Simulation summary

Compound	Space group	Case	Functional	Remark	Result
Ni3PdGe2Si2	Pm	under biaxial strain of +0.75% in the (010) plane	MACE-MPA-0 (machine-learned potential)	-	energy relative to the unstrained cell 0.548 meV/atom; mean in-plane stress, positive in tension 0.870 GPa
ZrBaTe6	Amm2	under biaxial strain of +0.75% in the (001) plane	PBE+D3(BJ)	-	energy relative to the unstrained cell 1.394 meV/atom; mean in-plane stress, positive in tension 0.873 GPa
Pb3CaI8	-	two-dimensional structure, under an in-plane biaxial strain of +0.75%	GGA-PBE	-	energy relative to the unstrained cell 0.420 meV/atom; mean in-plane stress, positive in tension 0.140 N/m
AlGa2BAs4	Pm	uniaxial [100] strain of +0.75%	MACE-MPA-0 (machine-learned potential)	-	energy relative to the unstrained cell 0.281 meV/atom; uniaxial stress, positive in tension 0.566 GPa
SnSiO4	P2	+0.8% biaxial strain in the (100) plane	MACE-MPA-0 (machine-learned potential)	-	energy relative to the unstrained cell 0.362 meV/atom; mean in-plane stress, positive in tension 0.498 GPa
YCrO3	Pnma	-1% biaxial strain in the (100) plane	MACE-MPA-0+D3(BJ) (machine-learned potential)	not the ground state	energy relative to the unstrained cell 2.103 meV/atom; mean in-plane stress, positive in tension -3.027 GPa
ScZnAlO4	R3m	-1% biaxial strain in the (0001) plane	rigid-ion Morse (force field)	-	energy relative to the unstrained cell 2.061 meV/atom; mean in-plane stress, positive in tension -3.163 GPa
TiHfSr2O6	P4/mmm	uniaxial [110] strain of +1.5%	PET-MAD-S 1.6 (machine-learned potential)	-	energy relative to the unstrained cell 2.651 meV/atom; uniaxial stress, positive in tension 4.305 GPa
cubic zinc sulphide	-	uniaxial [110] strain of +0.5%	r2SCAN+D3(BJ)	-	energy relative to the unstrained cell 0.090 meV/atom; uniaxial stress, positive in tension 0.493 GPa
Na2La2Ti3O10	I4/mmm	+1.5% biaxial strain in the (001) plane	PET-OMAD-S (machine-learned potential)	-	energy relative to the unstrained cell 4.078 meV/atom; mean in-plane stress, positive in tension 3.414 GPa
AlGaN2	P3m1	uniaxial [11-20] strain of +2%	GGA-PBEsol	-	energy relative to the unstrained cell 3.941 meV/atom; uniaxial stress, positive in tension 5.830 GPa
Nb2TaP3	Fdd2	under biaxial strain of +0.75% in the (001) plane	GGA-PBEsol	-	energy relative to the unstrained cell 1.817 meV/atom; mean in-plane stress, positive in tension 2.848 GPa
V2H	C222	-2.4% biaxial strain in the (100) plane, other dimensions held	PET-MAD-S 1.6 (machine-learned potential)	-	energy relative to the unstrained cell 14.28 meV/atom; mean in-plane stress, positive in tension -10.22 GPa
PtCo10Fe3	P3m1	under biaxial strain of +1% in the (0001) plane	EAM (force field)	-	energy relative to the unstrained cell 2.078 meV/atom; mean in-plane stress, positive in tension 2.848 GPa
ZrHf3O8	I-42m	under biaxial strain of -2.4% in the (100) plane	PET-OMAD-S (machine-learned potential)	-	energy relative to the unstrained cell 17.41 meV/atom; mean in-plane stress, positive in tension -11.45 GPa
NiCoSi4	P4/mmm	+2% strain along [001], no Poisson relaxation	GFN1-xTB (tight binding)	-	energy relative to the unstrained cell 2.667 meV/atom; uniaxial stress, positive in tension 2.537 GPa
Ti3PtSi4	Pm	+1.6% biaxial strain in the (001) plane	MACE-MPA-0 (machine-learned potential)	-	energy relative to the unstrained cell 3.575 meV/atom; mean in-plane stress, positive in tension 2.522 GPa
HfZrTi2Ge4Si4	C2	-2.4% uniaxial strain along [100]	CHGNet 0.3.0 (machine-learned potential)	-	energy relative to the unstrained cell 3.971 meV/atom; uniaxial stress, positive in tension -3.369 GPa
Zr2TiHfO8	P-42m	uniaxial [001] strain of +3%	PET-MAD-S 1.6 (machine-learned potential)	-	energy relative to the unstrained cell 6.987 meV/atom; uniaxial stress, positive in tension 6.371 GPa
Si2GeSn	Pmm2	under biaxial strain of +3% in the (001) plane, other dimensions fixed	GGA-PBE	-	energy relative to the unstrained cell 19.00 meV/atom; mean in-plane stress, positive in tension 3.791 GPa
GaIn3Se4	Cm	+3.6% strain along [010], no Poisson relaxation	r2SCAN+D3(BJ)-ATM	-	energy relative to the unstrained cell 8.155 meV/atom; uniaxial stress, positive in tension 2.451 GPa
SrHfO3	Imma	-0.5% uniaxial strain along [100]	AM05	-	energy relative to the unstrained cell 0.261 meV/atom; uniaxial stress, positive in tension -1.229 GPa
KNaAl2Te4	I422	+1.5% uniaxial strain along [001]	GGA-PBEsol	-	energy relative to the unstrained cell 1.352 meV/atom; uniaxial stress, positive in tension 0.976 GPa
CdZn3S2Te2	P-4m2	-0.8% biaxial strain in the (001) plane	Stillinger-Weber (force field)	-	energy relative to the unstrained cell 1.076 meV/atom; mean in-plane stress, positive in tension -0.871 GPa